Task: estimate the r2SCAN result for Mo2O11P2 (Pnma).
Answer: 4d orbital population per Mo atom (occupied states) 3.3, centroid of the occupied Mo 4d PDOS (E_VBM = 0) -4.28 eV, 3p orbital population per P atom (occupied states) 1.0, centroid of the occupied P 3p PDOS (E_VBM = 0) -5.07 eV, 2p orbital population per O atom (occupied states) 4.8 and centroid of the occupied O 2p PDOS (E_VBM = 0) -2.70 eV

Q: What does r2SCAN give for Bi2KLi4Tl (P4/mmm)?
A: The heat of formation is -0.49 eV/atom.